DFT results

formula	space group	system	functional	remark	result
Hg2P2O7·2H2O	P-1	-	r2SCAN with HSE06 band edges	only lower bounds	n-type pinning energy below the conduction band minimum 0.69 eV
SrCuInS3	P21/m	self-trapped electron	r²SCAN	-	energy level below the conduction band minimum 0.60 eV; distortion energy E_dist 0.60 eV
MgZn2As2O8	P21/c	-	r2SCAN with HSE06 band edges	only lower bounds	n-type pinning energy below the conduction band minimum 0.61 eV
Ba3As14	P21/c	Sn on As's site, site 4e at 0.34 0.72 0.72	HSE06	further charges may be stable	E(0/1-) - E_VBM 0.37 eV; E_CBM - E(0/1-) 1.39 eV
Ni3Y2Si5	Ibam	neutral Y vacancy (VY), μ_Y at the Y-rich limit	r²SCAN	-	E_form 3.97 eV
ZrSiO4	I41/amd	Si vacancy	HSE06	v_Si can rearrange into a lower defect	metastable E(2-/3-) - E_VBM 2.75 eV; metastable E_CBM - E(2-/3-) 3.71 eV; metastable E(3-/4-) - E_VBM 2.77 eV; metastable E_CBM - E(3-/4-) 3.68 eV
AlGa2N3	Imm2	substitutional Mg on the Al site (MgAl), growth conditions giving the lowest defect formation energy	r2SCAN with HSE06 band edges	further charges may be stable	formation energy with the Fermi level at midgap 0.99 eV
Co2MgSi	P4/mmm	(001) slab, Mg-terminated, with Co beneath	r²SCAN	-	electron work function 3.60 eV
HgAg2GeTe3S	Cm	(11-1) slab, Te-terminated, with Ge beneath and, on the other side, Ag-terminated, with Te beneath	r2SCAN+rVV10	-	surface energy γ̄ (mean of top and bottom surfaces) 0.39 J m-2; mean surface stress (fxx + fyy)/2 (tension positive) 0.7 N/m
Ni2SrSb2	I4/mmm	(001) slab, terminated by half a layer of Sr, with Sb beneath	r²SCAN	-	surface energy per unit area 0.72 J m-2
beta-FeSe	P4/nmm	neutral Se vacancy (VSe), μ_Se at the Se-rich limit	r2SCAN+rVV10	-	E_form 3.70 eV
Sn3Zn3Cu6Se4S8	Cm	-	r²SCAN	-	formation energy per atom -0.53 eV atom⁻¹